{"compound": "Sb2MnFeO6", "space_group": "R3, no. 146", "system": "uniaxial ε_[0001] = +3%, ε⊥ = 0", "method": "SevenNet-l3i5 (machine-learned potential)", "energy relative to the unstrained cell [meV/atom]": 2.778, "uniaxial stress, positive in tension [GPa]": 2.204}
{"compound": "Sn3Si", "space_group": "P-4m2, no. 115", "system": "uniaxial [110] strain of +1.6%", "method": "MS2", "energy relative to the unstrained cell [meV/atom]": 1.381, "uniaxial stress, positive in tension [GPa]": 0.918}
{"compound": "WReO6", "system": "nanosheet, under an in-plane biaxial strain of +0.5%", "method": "PET-OMAD-S (machine-learned potential)", "energy relative to the unstrained cell [meV/atom]": 0.909, "mean in-plane stress, positive in tension [N/m]": 1.658}
{"compound": "NaZnF3", "space_group": "Pnma, no. 62", "system": "ε_biax = -1.5% in the (001) plane", "method": "GGA-PBEsol", "energy relative to the unstrained cell [meV/atom]": 2.594, "mean in-plane stress, positive in tension [GPa]": -2.002}